Calculated properties

We ran DFT (r2SCAN) on orthorhombic AgCu7 in Cmmm, No. 65 and found that its free-carrier plasma frequency is 8.60 eV, its root mean square (RMS) electron velocity on the Fermi surface is 11.0 ×10⁵ m/s, its λ × ρ_0 is 7.50 ×10⁻¹⁶ Ω m², its min. plasma freq. is 8.54 eV, its maximum Drude plasma frequency is 8.72 eV and its resistivity × MFP along the best axis is 7.35 ×10⁻¹⁶ Ω m².
When tetragonal IrMoNb14 in P4/mmm, No. 123 is calculated with DFT (r2SCAN), the calculated E_g^SOC is 0.00 eV.